First-principles data

Q: What does MACE-MPA-0 (machine-learned potential) give for ScAlPAs (P3m1, trigonal)?
A: The formation enthalpy is -0.7 eV atom⁻¹.

Task: estimate the GAM result for SnPb4SeTe4 (C2/m).
Answer: formation enthalpy -0.3 eV atom⁻¹

Task: estimate the PET-OMat-S (machine-learned potential) result for Li$_{2}$HgBr$_{2}$I$_{2}$ (P1, triclinic).
Answer: formation enthalpy -1.1 eV atom⁻¹

Q: What does rev-vdW-DF2 give for TaRu$_{5}$ (Cmmm, orthorhombic)?
A: The formation enthalpy is -0.1 eV atom⁻¹.

Task: estimate the r²SCAN result for In7P3AsSb3 (R3m).
Answer: formation enthalpy -0.3 eV atom⁻¹

Q: What does PET-MAD-S 1.6 (machine-learned potential) give for ZrHf$_{2}$Ru$_{3}$ (P4/mmm, tetragonal)?
A: The formation enthalpy is -0.8 eV atom⁻¹.

Q: What does SOGGA give for Mg$_{2}$Zn$_{4}$Se$_{5}$Te (P3, trigonal) (remark: doubtful: it includes the strain energy of another functional's geometry)?
A: The formation enthalpy is -0.7 eV atom⁻¹.

Q: What does PET-OMat-S (machine-learned potential) give for Sr$_{4}$N$_{2}$Se (Cmcm, orthorhombic)?
A: The formation enthalpy is -1.0 eV atom⁻¹.

Q: What does r²SCAN give for RuO2 (P42/mnm)?
A: The formation enthalpy is -1.2 eV atom⁻¹.
In the lab, it shows a formation enthalpy of -1.05 eV/atom (298 K).

Task: estimate the r2SCAN+rVV10 result for HfSnPtSe$_{6}$ (P312, trigonal).
Answer: formation enthalpy -0.7 eV atom⁻¹

Task: estimate the GGA-PBEsol result for InGa5Sb6 (P31m).
Answer: formation enthalpy -0.1 eV atom⁻¹

Q: What does r²SCAN give for Pb$_{3}$HgSe$_{3}$Te (R3m, rhombohedral)?
A: The formation enthalpy is -0.5 eV atom⁻¹.

Q: What does HSE06+D3(BJ) give for Hf2TiSnSe8 (C2/m)?
A: The formation enthalpy is -1.2 eV atom⁻¹.

Task: estimate the r²SCAN result for Ba3Y (Fm-3m).
Answer: formation enthalpy 0.2 eV atom⁻¹

Q: What does GGA-PBEsol give for Hf$_{3}$NbCN$_{2}$ (I4mm, tetragonal)?
A: The formation enthalpy is -1.3 eV atom⁻¹.

Task: estimate the r²SCAN result for Pd2AuSn2 (P3m1).
Answer: formation enthalpy -0.4 eV atom⁻¹